α-SiO$_2$(0001) (quartz) with 9.7 geminal Si–OH groups per nm², C atom (bonded to 3 H and Al; one of 2 alike) of intact adsorbed AlMe2(OiPr), coverage = 0.70/nm2 / PBEsol ΔSCF on r2SCAN+rVV10 geometries (remark: its lab check passed, but had no case like this) / C 1s core-level binding energy (CLBE, from the surface's pre-adsorption vacuum level, aligned to one measured peak) 288.63 eV